BLYP+D3 predicts that Cu4Al3GaSe2Te6 (space group P1) (remark: doubtful: it includes the strain energy of another functional's geometry) has an energy of mixing from Cu2Ga2SeTe3 and Cu2Al2SeTe3 in the Cm structure of -0.424 meV/atom.